Simulation summary

amorphous GaZnO_x (Ga/Zn = 1/2), Ga atom (bonded to 4 O at 1.81 to 1.88 Å) (the lower in coupling of 2 such), no defects, quench #6 by HSE06 on r2SCAN geometries (remark: such values missed their lab check; a learned potential made the glass; the sign means little, as η is near 1) -> C_Q (e²qQ/h) of ⁷¹Ga 13.2 MHz
amorphous oxide with a metal composition of In:Ga:Zn = 1:1:4, Ga atom (bonded to 4 O; 3.76 Å from the defect) at an O vacancy holding one H (charge -1; as H on metal; the missing O was bonded to 1 Ga and 2 Zn; nearest metals Zn at 1.4 Å, Ga at 1.8 Å, Zn at 2.0 Å, Zn at 3.4 Å and In at 3.6 Å) by LAK on r2SCAN geometries (remark: such values missed their lab check; a learned potential made the glass; it may ionize in a larger cell; metals trap two of the electrons, and in HSE06 such forms are almost never as stable as charge +1) -> C_Q (e²qQ/h) of ⁷¹Ga 12.7 MHz
amorphous oxide with a metal composition of In:Ga:Zn = 2:3:1, Ga atom (bonded to 5 O; 2.47 Å from the defect) at an O vacancy holding two H (charge +2; as one H on metal and a hydroxyl; the missing O was bonded to 1 In and 2 Ga; nearest metals Ga at 1.8 Å, In at 2.2 Å, Ga at 2.5 Å, Ga at 3.4 Å and Ga at 3.8 Å) by HSE06 on r2SCAN geometries (remark: such values missed their lab check; a learned potential made the glass) -> C_Q (e²qQ/h) of ⁷¹Ga -16.3 MHz
amorphous In-Ga oxide (In:Ga = 1:5), Ga atom (bonded to 4 O; 3.55 Å from the defect) at an O vacancy holding one H (charge -1; as H on metal; the missing O was bonded to 3 Ga; nearest metals Ga at 1.8 Å, Ga at 1.8 Å, Ga at 2.6 Å, Ga at 3.4 Å and Ga at 3.5 Å) by HSE06 on r2SCAN geometries (remark: such values missed their lab check; a learned potential made the glass; metals trap two of the electrons, and in HSE06 such forms are almost never as stable as charge +1; includes a lasting rearrangement of the glass) -> C_Q (e²qQ/h) of ⁷¹Ga 18.3 MHz
amorphous oxide with a metal composition of In:Ga:Zn = 1:3:2, Ga atom (bonded to 4 O; 3.67 Å from the defect) at an O vacancy holding one H (charge +1; as H on metal; the missing O was bonded to 2 Ga and 1 Zn; nearest metals Ga at 1.8 Å, Ga at 1.9 Å, Zn at 2.2 Å, Ga at 2.9 Å and Zn at 3.4 Å) by r²SCAN (remark: such values missed their lab check; a learned potential made the glass) -> C_Q (e²qQ/h) of ⁷¹Ga 10.6 MHz, EFG asymmetry parameter η 0.14
amorphous oxide with a metal composition of In:Ga:Zn = 3:2:1, Ga atom (bonded to 5 O; 2.92 Å from the defect) at interstitial H (charge -1; as H on metal; nearest metals In at 1.8 Å, In at 1.9 Å, Ga at 2.9 Å, Ga at 3.0 Å and Ga at 3.1 Å) by HSE06 on r2SCAN geometries (remark: such values missed their lab check; a learned potential made the glass; usually not the lowest form at this charge; includes a lasting rearrangement of the glass) -> C_Q (e²qQ/h) of ⁷¹Ga -8.4 MHz
amorphous Ga-Zn oxide (Ga:Zn = 5:1), Ga atom (bonded to 4 O at 1.81 to 1.86 Å) (the lower in coupling of 2 such), defect-free, quenched sample 4 by r²SCAN (remark: such values missed their lab check; a learned potential made the glass) -> C_Q (e²qQ/h) of ⁷¹Ga -21.3 MHz, EFG asymmetry parameter η 0.28
amorphous In-Ga-Zn oxide (In:Ga:Zn = 1:4:1), Ga atom (bonded to 5 O; to 6 O without the defect; 2.35 Å from the defect) at an O vacancy holding one H (charge +1; as H on metal; the missing O was bonded to 3 Ga; nearest metals Ga at 1.7 Å, Ga at 1.9 Å, Ga at 2.4 Å, Ga at 3.6 Å and Ga at 3.8 Å) by r²SCAN (remark: such values missed their lab check; a learned potential made the glass) -> C_Q (e²qQ/h) of ⁷¹Ga 14.3 MHz, EFG asymmetry parameter η 0.39
a-Ga2O3, Ga atom (bonded to 4 O; 1.63 Å from the defect) at an O vacancy (charge +2; the missing O was bonded to 3 Ga; nearest metals Ga at 1.6 Å, Ga at 2.5 Å, Ga at 2.7 Å, Ga at 3.2 Å and Ga at 3.3 Å) by r²SCAN (remark: such values missed their lab check; a learned potential made the glass) -> C_Q (e²qQ/h) of ⁷¹Ga 21.7 MHz, EFG asymmetry parameter η 0.58
amorphous Ga-Zn oxide (Ga:Zn = 1:1), Ga atom (bonded to 4 O at 1.80 to 1.90 Å) (the higher in coupling of 2 such), defect-free, quenched sample 4 by r²SCAN (remark: such values missed their lab check; a learned potential made the glass; the sign means little, as η is near 1) -> C_Q (e²qQ/h) of ⁷¹Ga 13.4 MHz, EFG asymmetry parameter η 0.98
amorphous InGaZnO4 of low density (4.75 g/cm³), Ga atom (bonded to 4 O; 2.35 Å from the defect) at two interstitial H from a split H2 (charge 0; as one H on metal and a hydroxyl; the metals nearest to either H are Zn at 1.9 Å, In at 1.9 Å, Ga at 2.4 Å, In at 2.5 Å and Zn at 3.2 Å) by LAK on r2SCAN geometries (remark: such values missed their lab check; a learned potential made the glass) -> C_Q (e²qQ/h) of ⁷¹Ga -18.5 MHz
amorphous oxide with a metal composition of In:Ga:Zn = 1:3:6, Ga atom (bonded to 4 O; to 5 O without the defect; 2.27 Å from the defect) at an O vacancy (charge +2; the missing O was bonded to 1 Ga and 3 Zn; nearest metals Zn at 2.2 Å, Ga at 2.3 Å, Zn at 2.5 Å, Zn at 2.6 Å and Ga at 3.1 Å) by HSE06 on r2SCAN geometries (remark: such values missed their lab check; a learned potential made the glass; includes a lasting rearrangement of the glass) -> C_Q (e²qQ/h) of ⁷¹Ga 17.8 MHz